r2SCAN+rVV10 predicts that Ag$_{16}$Sn$_{7}$IrTe$_{16}$Se$_{8}$ [Pm] has a bulk elastic modulus of 42 GPa. r2SCAN+rVV10 predicts that rubidium tungstate [C2/m] has a crystallographic density D$_{x}$ of 5.03 g cm⁻³, a ΔE vs. competing phases of -102 meV atom⁻¹ and a cohesive energy (E$_{coh}$) of 5.45 eV/atom. r²SCAN predicts that Bi$_{2}$MgSnO$_{6}$ [R3] has a cell volume per atom of 13.3 Å3/atom. r²SCAN predicts that the Li$_{2}$CaAg(101) surface [Pnna] (remark: on (101), next to Ca and Li) has an E$_{FS}$(NH$_{3}$ dissociation, adjacent fragments, r²SCAN) of -1.62 eV.